r²SCAN-L predicts that cubic HfPdCuIn (No. 216) ((110) in-plane biaxial strain of +1.5%) has a D(E) averaged from about 0.2 eV below to about 0.2 eV above E$_F$ of 0.403 states/eV per atom, an avg. Fermi velocity v$_F$ of 5.118 10⁵ m/s, a strain energy of 4.346 meV/atom and a mean biaxial stress (tension positive) of 3.025 GPa.
r²SCAN gives trigonal Lu$_2$O$_2$Te (No. 164) ((10-10) in-plane biaxial strain of +1%) a calculated E$_g$^dir of 0.644 eV.
r²SCAN-L gives cubic MgRhPdZn (No. 216) a calculated bandgap energy of 0.00 eV.
GGA-PBEsol gives orthorhombic CdSiAsN (No. 24) a V/N of 17.2 Å^3/atom.
GGA-PBEsol gives tetragonal CsCa$_4$As$_3$ (No. 123) a stiffness matrix element C44 of -0.58 GPa.
r²SCAN+D3(BJ)-ATM predicts that LaScAg2F8 (I4/mmm) has a calculated bandgap energy of 3.19 eV.
r²SCAN predicts that monoclinic K$_2$SnHfSe$_4$ (No. 10) has a unit cell dimension a of 7.378 Å, a b-axis length of 4.082 Å, a lattice parameter c of 7.821 Å, a ρ$_{calc}$ of 5.086 g/cc, a mean nearest-neighbor separation of 2.879 Å and a lattice angle β of the conventional cell of 106.6 °.
MS1 predicts that cubic Ba$_2$ZnGe (No. 225) has a D(E) averaged from about 0.2 eV below to about 0.2 eV above E$_F$ of 0.104 states/eV per atom.
GGA-PBEsol predicts that tetragonal ZrTiZn (No. 107) has a D(E) averaged from about 0.2 eV below to about 0.2 eV above E$_F$ of 1.121 states/eV per atom and an avg. Fermi velocity v$_F$ of 2.755 10⁵ m/s.
GGA-PBEsol predicts that triclinic K$_6$B$_2$AsP$_3$ (No. 1) (remark: without LO-TO splitting) has a top zone-centre optical mode of 1107 cm^-1.
HSE predicts that tetragonal SrNiGa$_3$ (No. 107) has a formation enthalpy of -0.44 eV per atom.
PET-OMat-S (machine-learned potential) gives orthorhombic VNiIrPt (No. 47) a formation enthalpy of -0.38 eV per atom.
r²SCAN predicts that tetragonal TiAg$_2$Au (No. 139) (remark: doubtful: it relaxed to a cell whose proportions differ from the given one's by over 8%) has a bulk modulus B of 115 GPa.
rVV10 gives triclinic nitrogen(IV) oxide (No. 2) (8 GPa) a calculated bandgap energy of 1.79 eV.
r²SCAN+SOC predicts that triclinic AlIn$_5$SbAs$_5$ (No. 1) (remark: doubtful: it includes the strain energy of another functional's geometry) has an E$_{mix}$ (ref. In$_6$SbAs$_5$ and Al$_6$SbAs$_5$, both Cm) of 5.456 meV/atom.
vdW-DF3-opt2 gives rhombohedral GeIn$_2$S$_2$Te$_2$ (No. 160) a D(E) averaged from about 0.2 eV below to about 0.2 eV above E$_F$ of 0.290 states/eV per atom.
MACE-MPA-0 (machine-learned potential) predicts that hexagonal Ta$_4$ZnC$_2$P (No. 187) has a bulk modulus B of 227 GPa.
SevenNet-0 (machine-learned potential) predicts that rhombohedral Sn$_5$Ge$_3$Si$_2$ (No. 160) has a V/N of 28.9 Å^3/atom.
GGA-PBEsol predicts that InBiO4 (P2/c) (+3% biaxial strain in the (001) plane, other dimensions held) (remark: without LO-TO splitting) has a top zone-centre optical mode of 582 cm^-1.
r²SCAN predicts that orthorhombic Cd$_2$MgSeTe$_2$ (No. 44) has a calculated E$_g$^dir of 1.477 eV.
GGA-PBEsol predicts that LaY2Ga (Pmm2) (remark: without LO-TO splitting) has a top zone-centre optical mode of 167 cm^-1.
HSE gives hexagonal NbRh$_2$ (No. 194) (remark: without LO-TO splitting) a top zone-centre optical mode of 226 cm^-1.
PET-OMat-S (machine-learned potential) gives rhombohedral Ca$_2$Rh$_3$Mg (No. 166) (remark: without LO-TO splitting) a top zone-centre optical mode of 335 cm^-1.
MN12-SX predicts that RhCu (P4/nmm) has a calculated bandgap energy of 0.00 eV.